DFT results

| Crystal | Space group | Theory | Remark | Result |
|---|---|---|---|---|
| Mo | Im-3m | MS2 | - | mean density of states in a window of roughly ±0.2 eV centred on E_F 0.596 states/eV per atom; mean Fermi velocity ⟨v_F⟩ 8.030 10⁵ m/s |
| AlB2N3 | P63/mmc | PET-OMat-S (machine-learned potential) | doubtful: it includes the strain energy of another functional's geometry | formation energy from the elements -0.52 eV/atom |